Calculations on isoferroplatinum (FePt3) (pressurized to 5 GPa) with r²SCAN (remark: not the ground state) yield a unit-cell parameter a of 3.865 Å, a crystallographic density D_x of 18.43 g/cm3, a mean NN distance of 2.733 Å, a shortest Pt–neighbor distance in the first coordination shell of 2.733 Å, a maximum distance from Pt to its first-shell neighbors of 2.733 Å and a relative volume variation of -1.930 %. When FePt3 (L1_2, Pm-3m) at ambient pressure is measured, a = 3.87 Å. When FePt3 (isoferroplatinum, Pm-3m) at ambient pressure is measured, the density is 18.41 g/cm³ (calculated from X-ray cell).
With r²SCAN, we obtain for a nanosheet of ScSbSe3 (biaxial in-plane strain ε = +0.8%) a directional harmonic mean hole mass ⟨1/m_h*⟩⁻¹ of 0.419 m₀, a strain energy of 1.015 meV per atom and a mean in-plane 2D stress (positive = tensile) of 0.821 N/m.
Calculations on orthorhombic Cu2ZnSiTe4 [Aem2] with HSE yield a calculated VBM–CBM gap of 1.08 eV. Measurements on Cu2ZnSiTe4 (stannite, I-42m) find a band gap of 1.47 eV (300 K, direct).
Calculations on orthorhombic PuPt [Cmcm] with HSE yield a calculated VBM–CBM gap of 0.00 eV.